Computed values

1. the product complex of the gas-phase silylation MoHCp(CO)3 + SiH4 → MoH(SiH3)(CO)3 + CpH, singlet: r²SCAN-D4//ωB97X-D3(BJ) (remark: not checked against measurements) enthalpy minus the summed enthalpies of the isolated reactants, all at 298 K 64.3 kJ mol⁻¹
2. β-Si₃N₄(0001) with NH₂ and NH coverages of 6.0 and 6.0 nm⁻², band of the symmetric Mo-F stretch of F bonded to Mo (mixed with the motion of the slab's own bonds; one mode per cell) at the reacting site after the step N-H* + MoF6 → N-MoF5* + HF, 1.5 nm² cell: r²SCAN+rVV10 (remark: other bonds also changed, which the equation doesn't show; the product may have lower forms; less sure, as it couples to atoms that were held) relative contribution of the named vibration to the band 40 %
3. reaction Al(N(CH3)2)3* → Al(N(CH3)2)2* + N(CH3)2* on Al/Sc-terminated Al3Sc(111) precovered with 2.0 (MeCp) per nm², 2.03 nm² cell: r²SCAN+rVV10//rev-vdW-DF2 (remark: the same calculation in rev-vdW-DF2 missed its lab check on clean surfaces' barriers; the surface itself rearranges) forward activation barrier from the adsorbed reactant 0.54 eV, transition-state level on the energy profile, with the gas-phase reactant as zero -1.07 eV, transition-state destabilization relative to the clean surface, both energies referenced to the gas (positive = less stable) 0.55 eV
4. reaction Ir(C2H4)2(acac)(g) + 7 H2O(g) → Ir(s) + 9 CO(g) + 29/2 H2(g), acac: acetylacetonate: ωB97M-V with measured sublimation enthalpies (remark: this method missed its lab check) reaction enthalpy at 298 K 10.11 eV
5. Rh(111) (clean surface), C atom (in a molecule with no bond to the surface; bonded to 2 H, C and Ga; one of 3 alike) of intact adsorbed GaEt3, coverage 1.01 per nm²: RPBE ΔSCF on r²SCAN+rVV10 geometries (remark: its lab check passed, but had no case like this; at best metastable, as a reacted form is lower; a charge-transfer final state, so the main line may lie higher) BE(C 1s) relative to the Fermi edge with single-line experimental calibration 283.58 eV
6. amorphous oxide of In and Ga in the atomic ratio 1:5, Ga atom (bonded to 4 O; 2.40 Å from the defect) at interstitial H (charge +1; as a hydroxyl; nearest metals Ga at 2.4 Å, In at 2.6 Å, Ga at 2.7 Å, Ga at 2.9 Å and Ga at 3.0 Å): r2SCAN (remark: not checked against measurements; a learned potential made the glass; without the cell's charged background, about 0.2 eV higher per unit of positive charge; with the core hole its sign may differ) Ga 1s BE shift (initial state only) vs. mean Ga BE of the defect-free film 0.40 eV, defect-induced initial-state shift in the Ga 1s binding energy of the same atom 0.19 eV
7. the reaction Ti(CH3CH(CH3)O)4(g) + 4 SiH2I2(g) → TiSi2(s) + 2 SiI4(g) + 4 CH3C(CH3)O(g) + 6 H2(g): optB88-vdW//rev-vdW-DF2 (remark: this method missed its lab check, putting depositions too far uphill) electronic energy of reaction 5.74 eV, Gibbs free energy of reaction at 200 °C and 1 bar partial pressure of each gas 0.58 eV, Gibbs free energy of reaction at 300 °C and 1 bar partial pressure of each gas -0.33 eV, Gibbs free energy of reaction at 400 °C and 1 bar partial pressure of each gas -1.24 eV
8. Mo_Zn-doped MgZnO₂ (Pmc2_1, 3.12% of Zn sites, 6.6×10^20 cm^-3), ordered alloy, periodic array of neutral dopants, at the undoped r2SCAN lattice, site symmetry 1, no spin-orbit coupling: r2SCAN (remark: not checked against measurements; another form is close in energy, and other methods may prefer it) ΔE on doping, lowest split VBM level (majority spin) -0.090 eV, spectral weight carried by the lowest level split from the top of the valence band, for majority spin 34 %, majority-spin VB edge shift (doped − undoped), second-lowest split level 0.039 eV, majority-spin spectral weight of the second-lowest VBM sublevel 55 %
9. amorphous form of In₂O₃, O atom (bonded to 3 In; 3.37 Å from the defect) at an O vacancy (charge 0; the missing O was bonded to 4 In; nearest metals In at 1.7 Å, In at 2.2 Å, In at 2.3 Å, In at 2.6 Å and In at 3.8 Å): r2SCAN (remark: such values missed their lab check; a learned potential made the glass; it may ionize in a larger cell; includes a lasting rearrangement of the glass) ¹⁷O NMR quadrupolar coupling parameter C_Q 4.29 MHz, EFG tensor asymmetry 0.35
10. hafnium nitride (space group Fm3̄m), freestanding 2.93 nm thick membrane with (100) surface orientation, made, 13 atomic layers, 300 K, current along [001]: RPBE on rescaled r²SCAN geometries (remark: not checked against measurements) conductance per unit width in the ballistic limit (Fermi energy shifted by -0.2 eV) 33.3 G₀/nm, conductance per unit width in the ballistic limit (Fermi energy shifted by -0.1 eV) 33.9 G₀/nm, conductance per unit width in the ballistic limit (Fermi energy shifted by +0.1 eV) 35.2 G₀/nm, conductance per unit width in the ballistic limit (Fermi energy shifted by +0.2 eV) 36.4 G₀/nm
11. amorphous oxide of Ga and Zn in the atomic ratio 1:5, Zn atom (bonded to 4 O; 3.52 Å from the defect) at an O vacancy holding one H (charge +1; as H on metal; the missing O was bonded to 1 Ga and 2 Zn; nearest metals Zn at 1.7 Å, Zn at 1.8 Å, Ga at 2.9 Å, Zn at 3.0 Å and Zn at 3.5 Å): HSE06 on r²SCAN geometries (remark: such values missed their lab check; a learned potential made the glass; the sign means little, as η is near 1) ⁶⁷Zn C_Q -17.6 MHz
12. gallium nitride, defect pair of a Zn atom occupying a Ga lattice site and a N monovacancy, charge +1, spin 1/2, about Cs symmetry, nucleus: Ga with 3 N at 1.89 Å, 3.51 Å from the atom with the most spin: HSE06 (remark: this charge is never the stable one) e²qQ/h for ⁶⁹Ga 87.7 MHz, asymmetry parameter of the electric-field-gradient (EFG) tensor 0.03, spin density integrated over the atom's Voronoi cell 0.144 electrons, s-projected spin magnetization within the atom's PAW sphere 0.002 electrons, atomic p spin population ρ_p (PAW sphere) 0.034 electrons, d contribution to the site's PAW-sphere spin magnetisation 0.007 electrons